{"compound": "In2Ga2SbBi3", "space_group": "Pm, No. 6", "method": "MACE-MPA-0 (machine-learned potential)", "bulk modulus K [GPa]": 22}